DFT results

germanium (100) surface in the 2×1 reconstruction with one hydrogen atom at each end of every dimer, etch step (*Ge)2(*GeH)GeH + HCl(g) → (*Ge)2GeHCl + *GeH2 (HCl breaking the Ge-Ge dimer bond), simulation cell of 1.28 nm² | transition-state theory on RPBE//r²SCAN+rVV10 (remark: r2SCAN+rVV10 missed its lab check on barriers; a lower path may exist) | log10 of the rate of crossing the barrier in s⁻¹ (from the gas at 1 Torr, per free site, 25 °C): -23.1 | log10 of the rate of crossing the barrier in s⁻¹ (from the gas at 1 Torr, per free site, 250 °C): -11.8 | log10 of the rate of crossing the barrier in s⁻¹ (from the gas at 1 Torr, per free site, 600 °C): -5.6